Calculated properties

| Crystal | Space group | Case | Theory | Remark | Result |
|---|---|---|---|---|---|
| rock salt Al0.75Sc0.25N with Zn on 8.33% of the cation sites and Zr on 8.33% of the cation sites | - | stress-free, one quasi-random Al28Sc12Zr4Zn4N48 cell | r²SCAN+rVV10 | not checked against measurements | unit-cell dimension a 4.251 Å |
| BeCu | Pm-3m | shear plane (110), shear direction [1-11], remaining stresses zero | DFT-r2SCAN | the structure may change to another form before the highest stress | minimum phonon frequency over q-points commensurate with a small supercell at a shear strain of 24.5% (excluding acoustic modes at Γ, imaginary given as negative) -0.74 THz |
| CrSi2 | P6_222 | C40 phase, under uniaxial tensile stress along [10-10] | DFT-r2SCAN | not checked against measurements | nominal tensile strain at the stress maximum 15 % |
| clean (100) surface of copper | - | intact adsorbed HfCl4, areal coverage of 0.99 per square nanometer | r²SCAN on r²SCAN+rVV10 geometries | - | work function of the adsorbate-covered surface 4.81 eV |
| monoclinic ZrO2 | P2_1/c | nearest-neighbor La_Zr–N_O pair, charge +3, spin 1/2, on the O site with 3 Zr at a mean 2.09 Å, about C1 symmetry, nucleus: O with 4 Zr at 2.11 to 2.29 Å, 2.56 Å from the atom with the most spin | DFT-HSE06 | - | PAW-sphere p spin population of the atom 0.013 electrons |
| α-quartz SiO2 | - | nearest-neighbor As_Si–V_Si pair, global-minimum configuration found for each charge state | DFT-r2SCAN | depends on the cell's size; the supercell may bias an open shell's anisotropy; not checked against measurements | strain derivative of the defect formation energy, dE_f/dε, for biaxial tension in the (001) plane, q = +1, E_F at the VBM -76 meV/%; rate of change of the formation energy with uniaxial-stress tensile strain along [100], q = +1, Fermi energy at the valence band edge, lowest value over orientations -114 meV/%; maximum strain derivative of the defect formation energy over orientations, uniaxial tension along [100], charge state +1, Fermi level at the VBM 15 meV/% |
| gas-phase oxidative addition Ir(EtCp)(CO) + H2O → IrH(EtCp)(OH)(CO) | - | - | r²SCAN-D4//ωB97X-D3(BJ) | the same calculation in ωB97M-V missed its lab check on transition metals' reaction enthalpies; strong spin-orbit coupling is left out | ΔH_rxn at 298 K -139.9 kJ mol⁻¹ |
| cubic Sc2O3 | - | nearest-neighbor Al_Sc–V_Sc pair, charge 0, C1 symmetry, atom: the defect's O, with 1 O and 2 Sc as neighbours | DFT-r2SCAN | - | Einstein frequency along the stiffest axis (all other atoms fixed) 826 1/cm; Einstein-oscillator wavenumber ν̃_E for one atom vibrating along its second-stiffest axis in an otherwise rigid lattice 274 1/cm; lowest vibrational wavenumber from the single-atom partial Hessian (all other atoms frozen) 252 1/cm |
| HfSiO4 | I4_1/amd | Sc_Hf defect, spin state with total moment 2 μB for defect charge +1 and 1 μB for defect charge 0 | DD-r²SCAN + one-dimensional multiphonon theory with HSE06 coupling | the same atoms are lower as another defect; a real capture probably passes through an excited state; from an extrapolated curve; near or past the s-wave limit, so it only shows fast capture; such values missed their lab check badly, and real capture can be far faster | direct MPE hole capture cross section at 300 K (initial charge 0) 6.1e-14 cm² |
| substitution step from [MoO2(C6H5O2)2] + C6H6O2 to [MoO(C6H4O2)(C6H5O2)2] + H2O in water | - | ligand, in any protonation state: catecholate | r²SCAN-D4/SMD//B3LYP-D4 with 12 explicit outer waters | not checked against measurements, and ωB97M-V/SMD's mean absolute error on binding constants is 2.5 log units | logarithm of the equilibrium constant (log_10 K) at 25 °C -3.9 |
| ZnGaInO4 | P2/m | nearest-neighbor N_O–Sn_In pair, cation-ordered, In site with 6 O neighbours (mean 2.19 Å) and O site with 3 In + 1 Zn neighbours (mean 2.12 Å), moment 2 μB in charge state +2 and 1 μB in charge state +1, metastable configuration at charge +1 | DFT-HSE06 | one charge is never the lowest (negative U); the pair isn't bound at some charges; such values missed their lab check | reorganisation energy λ for q = +2, starting at the q = +1 equilibrium geometry 0.78 eV; Huang–Rhys factor in charge state +2, starting from the geometry of charge state +1 27; effective phonon energy at charge +2, +2/+1 configuration coordinate 23 meV; reorganisation energy λ for q = +1, starting at the q = +2 equilibrium geometry 1.03 eV; Huang–Rhys factor in charge state +1, starting from the geometry of charge state +2 30; effective phonon energy at charge +1, +2/+1 configuration coordinate 29 meV |
| N_C defect near the polar-face SiO2/4H-SiC interface | - | 3.9 Å from the SiO2/4H-SiC(0001) interface (Si face, interface 1), on the SiC side, site bonded to 4 Si | HISS | one site in one model; a charge may be bound only by the small cell; the same calculation in HSE06 missed its lab check | effective U for charge state 0 -0.24 eV |
| Zn-doped rutile TiO2 (1 Zn on Ti sites and 1 on interstitial sites per 16 f.u.) | - | most stable configuration found, cell and ions fully relaxed, Cm symmetry, ideal rutile axes (a ≤ b) | DFT-PBEsol | the same calculation in r2SCAN+rVV10 missed its lab check; the rutile cell can't hold a distortion that may lower it; undoped rutile TiO2 comes out much too soft | frequency of the soft mode polarized along a 117 1/cm; soft TO mode frequency for E ∥ b 64 1/cm; soft-mode frequency along the c axis 76 1/cm; fractional soft-mode contribution to ε_ion along a 0.20; fractional soft-mode contribution to ε_ion along b 0.23; soft-mode fraction of the ionic dielectric constant along c 0.22 |
| interstitial Rh atom in phosphosilicate glass with P/Si ratio 1/8 | - | charge q = -1, E_F − E_VBM = E_g/2, mean of the per-cell minimum-energy sites | DFT-r2SCAN | not checked against measurements; the glass is a bond-switching model | incorporation energy with respect to bulk Rh 4.12 eV; incorporation energy relative to an isolated Rh atom -1.29 eV |
| m-HfO2 | - | nearest-neighbor Lu_Hf–Ti_Hf pair, charge 0, spin 1/2, about C1 symmetry, nucleus: O with 1 Ti at 1.82 Å, 1 Hf at 2.19 Å and 1 Lu at 2.24 Å, 2.58 Å from the atom with the most spin | r²SCAN on HSE06 geometries | - | Voronoi spin population of the atom 0.109 electrons |
| H–Si(100)(2×1) with one Si–H bond per dimer atom | - | N atom (in C9H17N2Zr; bonded to 2 C and Zr; one of 2 alike) of the adsorbed product of the step Si-H* + ZrCp(NMe2)3 → Si-Zr(C5H5)(NMe2)2* + HNMe2, areal coverage of 0.85 per square nanometer | HSE06 ΔSCF on r²SCAN+rVV10 geometries | not checked against measurements; the product may have lower forms | shift in N 1s binding energy from N bonded to 2 C and Zr in gas-phase ZrCp(NMe2)3 (mean over 3 atoms) -0.07 eV |
| gaseous Cu(hfac)2 | - | name: bis(hexafluoroacetylacetonato)copper | binary-encounter-Bethe (BEB) theory on G0W0 levels//ωB97X-D3(BJ) | not checked against measurements | total electron-impact ionization cross section at 12 eV 0.385 Å²; total electron-impact ionization cross section at 15 eV 1.57 Å²; total electron-impact ionization cross section at 20 eV 6.32 Å²; total electron-impact ionization cross section at 30 eV 17.5 Å²; total electron-impact ionization cross section at 50 eV 30.2 Å²; total electron-impact ionization cross section at 70 eV 35.6 Å² |
| A-La2O3 | - | nearest-neighbor Hf_La–V_O pair, charge +1, on the O site with 6 La at 2.73 Å, atom: O with 1 Hf at 2.04 Å and 3 La at 2.43 to 2.48 Å, 2.0 Å from the defect | HSE06 ΔSCF on r²SCAN geometries | such values missed their lab check | O 1s core-level shift relative to the same site in the perfect crystal 0.46 eV; O 1s core-level shift with respect to the site-averaged pristine bulk value 0.59 eV |
| single Mn adatom on the Hf(0001) surface | - | - | DFT-PBEsol | - | energy in the hcp hollow less that in the fcc hollow 0.008 eV |
| ZrHfO4 | Pc | nearest-neighbor Al_Zr–V_O pair, polar orthorhombic phase, Hf and Zr in alternate (001) planes, charge 0, spin 1/2, on the O site with 2 Hf and 2 Zr at a mean 2.19 Å, about C1 symmetry, nucleus: Hf with 6 O at 2.03 to 2.25 Å, 3.44 Å from the atom with the most spin | DD-PBE0 on HSE06 geometries | hardly checked against measurements for such a metal; the isotropic part lacks core polarization | A_iso(¹⁷⁷Hf) 13.6 MHz; axial part (A∥ − A_iso)/2 of the ¹⁷⁷Hf hyperfine tensor 6.19 MHz |
| pristine NiAl(110) | - | ordered monolayer of the phosphonic acid C18H39O3P (R-PO(OH)2 → RPO3H* + ½ H2, R = octadecyl) | r²SCAN+rVV10 on rev-vdW-DF2 geometries | this kind of calculation missed its lab check | optimal packing density in terms of energy per molecule, comparing 3.46 and 4.33 4.33 molecules/nm² |
| the gas-phase ion-pair formation e⁻ + MgCp2(NH3) → MgCp(NH3)⁺ + Cp⁻ + e⁻ | - | - | ωB97M-V//ωB97X-D3(BJ) | not checked against measurements | minimum energy thermochemically required for the reaction at 0 K 6.30 eV |
| gaseous Cr(C11H11)2 (C11H11 has SMILES Cc1ccc(C)[c-]2cccc12) | - | from the crystal with space group Cc, 4 formula units per primitive cell | r²SCAN on an unrelaxed geometry taken from a crystal | - | relative energy of S = 2, referenced to S = 1 48 kJ mol⁻¹; relative energy of S = 0, referenced to S = 1 106 kJ mol⁻¹ |
| reaction Ru(CH2CHCHCH2)(PhEt)* → Ru(CH2CHCHCH)(PhEt)* + H* on Ru(0001) precovered with 7.5 NH per nm² | - | 1.59 nm² cell, PhEt: ethylbenzene | RPBE//rev-vdW-DF2 | an adsorbate's ring lies on the surface, and has nearly left its metal; the layer has a lower arrangement that the search missed; the barrier may be far too high, as the path may not begin at the reactant's lowest pose; the reactant is unbound in this method, so this means little | barrier height from the adsorbed reactant to the transition state 0.99 eV |